DFT results

- ZnGeAs2, (110) slab, film thickness ~8 Å: LAK E_vac − E_CBM 4.5 eV
- CoTi, (110) slab, film thickness ~8 Å: DFT-r2SCAN calculated band gap 0.0 eV
- rhombohedral ordered Ga1.5Al0.5O3 [R3], Si_Al center, 1-in-4 replacement: MACE-MPA-0 (machine-learned potential) substitution energy 1.3 eV
- tetragonal Ni2MnFe [P4/mmm], (110) surface plane, thickness t = 5.6 Å: PET-OMat-S (machine-learned potential) surface formation energy 2.2 J/m^2